formula  system  functional  remark  length of the new Hf-N bond in the product [Å]
amorphous Si3N4 with 4.3 NH2 and 4.3 NH per nm²  reaction N-H* + Hf(NO3)4 → N-Hf(NO3)3* + HNO3, 1.16 nm² cell  r²SCAN+rVV10  its edge-sharing tetrahedra may be unusually reactive; one patch of a glass that a learned potential made; the slab has a lower form  2.04